Simulation summary

SnGe4SeTe4 in Cm, neutral Se-on-Ge antisite (site 3 of 4), 30-atom cell, from the pure elements | PET-OMAD-S (machine-learned potential) (remark: doubtful: it includes the strain energy of another functional's geometry) | formation enthalpy 0.91 eV
Hf3S4Se2 in C2/m, two-dimensional structure, 1 layer | rev-vdW-DF2 | calculated bandgap energy 0.87 eV
InAlN2 in P3m1, (11-20) surface, 9.9 Å film | DFT-PBEsol | E_vac − E_CBM 4.33 eV
NiAg in P-6m2 | PET-OMat-S (machine-learned potential) | V/N 14.3 Å³ per atom
Rb2KCrF6 in Fm-3m, In substituting for Cr, 1 in 4 | DFT-PBE | total magnetization of the cell 9 μ_B | largest local spin magnetic moment μ_spin 2.811 μ_B
BiSb3Se3Te3, neutral Se-on-Sb antisite (next to 1 Se and 5 Te) in a sheet, 20-atom cell | DFT-PBEsol (remark: doubtful) | total magnetization of the cell 0.333 μ_B | largest local spin magnetic moment μ_spin 0.073 μ_B
scheelite-type CaMoO4 in I41/a, (001) surface, 11.6 Å film | DFT-PBE | E_vac − E_VBM 7.48 eV
In2Ga2As3Sb in Pm | DFT-PBEsol | bulk modulus K 56 GPa
Nb2Cr2CN in P4mm, (110) surface, 4.3 Å film | DFT-PBE (remark: doubtful) | workfunction 3.70 eV
TiNbAlC in P-6m2, Ge substituting for Al (next to 6 Al and 6 Ti), under +0.5% of biaxial strain in the (0001) plane, 1 in 8 | DFT (LDA) | average DOS within approximately ±0.4 eV of the Fermi level 0.350 states/eV per atom
zirconium sulfide ZrS2, two-dimensional structure | DFT-PBEsol | lattice constant a 3.628 Å | height difference Δz between the highest and lowest atoms 2.899 Å
W2Mo2S5Se3 in Pm, neutral Se-on-Mo antisite (next to 5 S and 1 Se), 24-atom cell, from the pure elements | DFT (LDA) (remark: doubtful: it includes the strain energy of another functional's geometry) | formation enthalpy 6.43 eV
monoclinic GaAlO3(100) surface in C2/m, 17.5 Å film | PET-OMAD-S+D3(BJ) (machine-learned potential) | γ_surf 1.08 J/m^2
PbGeSi6C6Sn2 in Pm, two-dimensional structure, 1 layer | DFT-PBEsol | average DOS within approximately ±0.2 eV of the Fermi level 0.165 states/eV per atom
barium silicide BaSi in Cmcm, (100)-oriented surface, 4.9 Å film | BLYP (remark: doubtful: it includes the strain energy of another functional's geometry) | γ_surf 0.67 J/m^2
lead tin selenide Pb4SnSe5 in R-3m, (010)-oriented surface, 8.6 Å film | DFT-PBE | E_vac − E_CBM 3.66 eV